Mg2Ru2P (space group P4/mbm)
functional: hybrid DFT (HSE06)
remark: doubtful: it includes the strain energy of another functional's geometry
formation energy: -0.54 eV/atom

Hf2PtSe4Te2 (space group Cm)
functional: rev-vdW-DF2
formation energy: -0.83 eV/atom

ordered InP0.75As0.25 (space group R3m)
functional: MACE-MPA-0+D3(BJ) (machine-learned potential)
formation energy: -0.18 eV/atom

PdNiPtSi2 (space group Pmc21)
functional: DFT (r2SCAN)
formation energy: -0.48 eV/atom

YAlCO (space group R-3m)
functional: hybrid DFT (HSE06)
formation energy: -1.78 eV/atom

Al2In4N4SbP (space group Cm)
functional: rSCAN
remark: doubtful: it includes the strain energy of another functional's geometry
formation energy: -0.31 eV/atom

Mo3S2Se4 (space group Cm)
functional: rev-vdW-DF2
formation energy: -0.80 eV/atom

ScHf2NiCu2Al3 (space group Amm2)
functional: r2SCAN+rVV10
remark: doubtful: it includes the strain energy of another functional's geometry
formation energy: -0.54 eV/atom

Y2ZrAs3 (space group I4/mmm)
functional: PET-OMAD-S (machine-learned potential)
formation energy: -1.44 eV/atom

Ti4Ta3MoC6 (space group P1)
functional: hybrid DFT (HSE06)
formation energy: -0.84 eV/atom

TaTeSe3 (space group Ama2)
functional: MACE-MPA-0 (machine-learned potential)
formation energy: -0.47 eV/atom

GeGaF5 (space group C2/c)
functional: DFT (r2SCAN)
formation energy: -2.56 eV/atom

AlInSe5 (space group Cc)
functional: rev-vdW-DF2
formation energy: -0.46 eV/atom

HfZr5VSb2 (space group Amm2)
functional: MACE-MPA-0 (machine-learned potential)
formation energy: -0.42 eV/atom

Co5NiGa6 (space group Cmmm)
functional: DFT (PBEsol)
formation energy: -0.34 eV/atom

ordered Hf0.5Ti0.5Br3 (space group P-31m)
functional: SCAN
remark: doubtful: it includes the strain energy of another functional's geometry
formation energy: -1.62 eV/atom

Pb5STe3Se (space group Imm2)
functional: hybrid DFT (HSE06)
formation energy: -0.48 eV/atom

VPd2Au (space group R3m)
functional: DFT (r2SCAN)
formation energy: -0.14 eV/atom

Hf2Pt2AlSb (space group I-42d)
functional: N12
formation energy: -0.90 eV/atom

Mo3CoNi2Si3 (space group Imm2)
functional: MS-B86bl
remark: doubtful: it includes the strain energy of another functional's geometry
formation energy: 0.07 eV/atom

Ga8N3P3Sb2 (space group Cm)
functional: MACE-MPA-0 (machine-learned potential)
formation energy: -0.13 eV/atom

Ag4CdGe2S7 (space group Cc)
functional: DFT (r2SCAN)
formation energy: -0.40 eV/atom

KSnFI2 (space group P21/m), sheet, 1 layer
functional: rVV10
formation energy: -1.65 eV/atom

Ti6MoCu (space group I4/mmm)
functional: hybrid DFT (HSE06)
remark: doubtful: it includes the strain energy of another functional's geometry
formation energy: 0.01 eV/atom

K2LiHgF6 (space group Fm-3m)
functional: DFT (LDA)
formation energy: -2.53 eV/atom

SrPtGa3 (space group I4mm)
functional: r2SCAN+SOC
remark: doubtful: it includes the strain energy of another functional's geometry
formation energy: -0.73 eV/atom

La2HfZrPt2 (space group Ibam)
functional: r2SCAN+SOC
remark: doubtful: it includes the strain energy of another functional's geometry
formation energy: -0.93 eV/atom

LaInZnTeSe2 (space group Pm)
functional: DFT (PBEsol)
formation energy: -0.95 eV/atom

Ba2PdPtS12 (space group P-1)
functional: hybrid DFT (HSE06)
formation energy: -0.68 eV/atom

Cd2Hg2SSe3 (space group P3m1)
functional: DFT (LDA)
remark: doubtful: it includes the strain energy of another functional's geometry
formation energy: -0.38 eV/atom

Ti2CF2 (space group P-3m1)
functional: PET-MAD-S 1.6 (machine-learned potential)
remark: doubtful: it includes the strain energy of another functional's geometry
formation energy: -2.47 eV/atom

Mg12Ag2AlGa (space group Cmmm)
functional: DFT (PBEsol)
formation energy: -0.05 eV/atom